RPBE//rev-vdW-DF2 gives the elementary step CH3C(C)CHC(C)CH* + * → CH3C(C)CHC(C)C* + H* on Ru(0001) (remark: not checked against measurements) a reaction energy relative to isolated adsorbed species, without coadsorbate interactions of 0.03 eV.

rev-vdW-DF2 gives the surface reaction MoO2I2(ads) + AlH2(ads) → AlH2I(ads) + MoO2I(ads) on Mo(110) (remark: this method puts whole depositions too far uphill; a bond is so stretched that an adsorbate may be little more than its pieces) a reaction energy relative to isolated adsorbed species, without coadsorbate interactions of -0.16 eV.

RPBE//rev-vdW-DF2 gives the reaction CH3NH* → CH2NH* + H* on W(110) (remark: not checked against measurements) a reaction energy relative to isolated adsorbed species, without coadsorbate interactions of -0.50 eV.

r2SCAN+rVV10//rev-vdW-DF2 gives the reaction Ti(CH3CH(CH3)O)3N* → Ti(CH3CH(CH3)O)2N* + CH3CH(CH3)O* on N/Ti-terminated TiN(100) (remark: this method puts whole depositions too far uphill) a reaction energy relative to isolated adsorbed species, without coadsorbate interactions of 0.75 eV.

r2SCAN on r2SCAN+rVV10 geometries gives the reaction Si-O + H2S → Si-SH + H-O of one molecule with one Si-O bond in amorphous SiO2 network (at one 1.61 Å bond picked as typical, with the attacked Si bonded to 4 O, and the leaving O to 2 Si at an angle of 158° to the bond) (remark: the same calculation in r2SCAN+rVV10 missed its lab check on reaction energies; a learned potential made the glass) a reaction energy ΔE referenced to the isolated molecule and the bare glass, negative if favorable of 1.82 eV.

rev-vdW-DF2//r2SCAN+rVV10 gives the reaction aniline → NHPh* + H* (by N-H scission) on amorphous Al2O3 surface bearing 7.2 OH groups per nm² (1.11 nm² cell) (remark: not checked against measurements; one patch of a glass that a learned potential made; other bonds change too; the slab has a lower form) a ΔE_rxn (separated reactants → adsorbed products) of -0.62 eV.

RPBE//rev-vdW-DF2 predicts that the reaction Rh(C2H4)2(acac)* + O* → Rh(C2H4)2* + CH3C(O)2CHC(CH3)O* on Rh(111) (acac: acetylacetonate) (remark: this method puts whole depositions too far uphill) has a reaction energy relative to isolated adsorbed species, without coadsorbate interactions of 0.52 eV.

optB88-vdW//r2SCAN+rVV10 predicts that the reaction N-H* + Mo(NtBu)2(NMe2)2 → N-Mo(NtBu)(NHtBu)(NMe2)2* (Mo(NtBu)2(NMe2)2 = bis(tert-butylimido)bis(dimethylamido)molybdenum) on amorphous Si3N4 with 4.3 NH2 and 4.3 NH per nm² (2.33 nm² cell) (remark: not checked against measurements; its edge-sharing tetrahedra may be unusually reactive; one patch of a glass that a learned potential made; the slab has a lower form) has a ΔE_rxn (separated reactants → adsorbed products) of -0.91 eV.

optB88-vdW//rev-vdW-DF2 gives the elementary step CH2CC(O)CHCCC* + * → CHCC(O)CHCCC* + H* on Ir(211) (remark: not checked against measurements) a reaction energy relative to isolated adsorbed species, without coadsorbate interactions of -0.17 eV.

RPBE//r2SCAN+rVV10 gives the reaction H* + H* → H2(g) (recombinative desorption) at two top atoms that surface each other across a trough (Si-H and Ge-H) on H-passivated Si(110) (1.25 nm² cell) (remark: not checked against measurements) a reaction energy including product desorption of 1.73 eV, a surface reaction energy excluding product desorption of 1.74 eV and a desorption energy of the gaseous product of 0.00 eV.

rev-vdW-DF2 on r2SCAN+rVV10 geometries gives the reaction Al-N + HF → Al-F + H-N of one molecule with one Al-N bond in amorphous AlN network (lowest found in a search over such bonds) (remark: the same calculation in r2SCAN+rVV10 missed its lab check on reaction energies; a learned potential made the glass; the search is unsure in glasses with a metal; the attacked bond doesn't fully break) a reaction energy ΔE referenced to the isolated molecule and the bare glass, negative if favorable of -2.23 eV.

r2SCAN+rVV10//rev-vdW-DF2 predicts that the reaction Mo(OH)Cl4* + H* → MoCl4* + H2O* on Si-terminated hexagonal MoSi2(10-11) (remark: this method puts whole depositions too far uphill; the surface itself rearranges) has a reaction energy relative to isolated adsorbed species, without coadsorbate interactions of 1.39 eV.